Ga2B2As3Sb (P1) was studied in DFT-r2SCAN, where its length of lattice vector a equals 3.739 Å, its lattice constant b equals 6.536 Å, its cell length c equals 6.633 Å, its crystallographic density D_x equals 5.505 g/cm³, its average nearest-neighbor distance equals 2.210 Å and its mean interatomic distance between gallium and its 4 nearest neighbouring atoms equals 2.460 Å.
Within DFT-PBEsol, a neutral In-on-Ag antisite defect (In_Ag) in InAg₂Au₃ (P6̄m2) (24-atom cell, from the pure elements) (remark: doubtful) is found to have a formation energy E_f of -0.14 eV.
VInSe₂(112̄0) (P6̄m2) (6.6 Å film) was studied in HISS (remark: doubtful: it includes the strain energy of another functional's geometry), where its surface energy equals 0.56 J m⁻².
The (11-20) surface of Zr2PbC (P63/mmc) (8.4 Å film) was studied in HSEsol, where its E_vac − E_F equals 3.53 eV.
Within DFT-HSE06, FeCN₂ (P6₃/mmc) (remark: not the ground state) is found to have a maximum atom-resolved spin moment of 3.663 μ_B.
MnGe₂(101) (I4/mcm) (13.2 Å film) was studied in MS0, where its net spin moment equals 0.82 μB/atom.
Within r²SCAN+D3(BJ)+SOC, a neutral vacant Pt site (Va_Pt) in InPt₂Sc₂ (P4/mbm) (30-atom cell) is found to have a D(E) averaged from about 0.4 eV below to about 0.4 eV above E_F of 0.603 states/eV per atom.
The (100) surface of Co2AgCu (I4/mmm) (3.6 Å film) was studied in DFT-r2SCAN, where its net spin moment equals 1.02 μB/atom.
Hf substituting for Ti (site 4 of 4) in Ti8CN4 (P-4m2) (1 in 16) was studied in DFT-r2SCAN, where its length of lattice vector a equals 4.219 Å, its cell length c equals 8.666 Å, its average nearest-neighbor distance at the 3-coordinate dopant site equals 2.177 Å and its relative change in mean atomic volume equals 1.550 %.
A Mo dopant on a Zr site (Mo_Zr) in Pd₉Zr₂Ca (P4/mmm) (1 in 4) was studied in DFT-r2SCAN, where its length of lattice vector a equals 4.001 Å, its cell length c equals 12.09 Å, its average nearest-neighbor distance at the 12-coordinate dopant site equals 2.774 Å and its relative change in mean atomic volume equals -1.326 %.
Within HISS+SOC, a slab cut parallel to the (112̄0) plane of MgCN₂ (about 8 Å thick, with Zn for the outermost Mg) is found to have an ionization potential (IP) of 6.79 eV.
Si₆C₅Ge (P4̄m2) was studied in PBEsol+D3(BJ) (remark: doubtful: the cell's symmetry or starting geometry may have kept it from a lower structure), where its D(E) averaged from about 0.4 eV below to about 0.4 eV above E_F equals 0.123 states/eV per atom.
Within DFT-HSE06, Pb8Se3Te5 (P-4m2) is found to have a calculated width of the largest electronic gap close to E_F of 0.781 eV and a calculated HOMO-LUMO gap of 0.781 eV.
Within DFT-HSE06, the (110) surface of La2AuGe (P4/mmm) (10.3 Å film) (remark: doubtful) is found to have a D(E) averaged from about 0.2 eV below to about 0.2 eV above E_F of 0.495 states/eV per atom.
Within HSE06+D3(BJ), a neutral Te-on-Nb antisite in ZrNbTe4 (P-3m1) (24-atom cell) is found to have a D(E) averaged from about 0.4 eV below to about 0.4 eV above E_F of 0.378 states/eV per atom.
Within DFT-PBEsol, neutral H at an interstitial site (Hᵢ) in monoclinic CoBa₂Si₂O₇ (24-atom cell) is found to have a net μ_spin per cell of 5 μ_B and a maximum atom-resolved spin moment of 2.355 μ_B.